Simulation summary

With DD-r2SCAN, we obtain for Nb on Hf's site next to a vacancy of O in monoclinic HfO2 [P21/c] (in its lowest form at each charge) (remark: the supercell may bias an open shell's anisotropy; not checked against measurements) a rate of change of the formation energy with equibiaxial tensile strain in (001), charge -1, Fermi level at the top of the valence band of -36 meV/% and a formation energy strain slope, uniaxial tension ∥ [100], q = -1, EF − E_VBM = 0 of -51 meV/%.